Computed values

MEAM (force field) predicts that tetragonal Fe2Co3Ni3 (space group P4mm, #99) has an atomic volume of 11.2 A^3/atom.
DFT (PBE) gives tetragonal ordered Hf0.75Ti0.25N (space group I4/mmm, #139) (under biaxial strain of +2.4% in the (001) plane) a strain perpendicular to the (001) plane of -0.928 %.
PBE+U predicts that Mn2SeSO8 (space group Amm2) (+2% biaxial strain in the (001) plane, other dimensions held) has a maximum site-projected spin moment of 4.696 μB.
DFT (PBE) gives a two-dimensional structure of HfSnSSe3 (in-plane strain: +1.5%, biaxial) (remark: doubtful: the gap is so narrow that the bands may be crossed or inverted) a calculated minimum direct band gap of 0.637 eV.